Computed values

Q: What does DFT-HSE06 give for La5GdN6 (P1)?
A: The calculated band gap is 1.6 eV.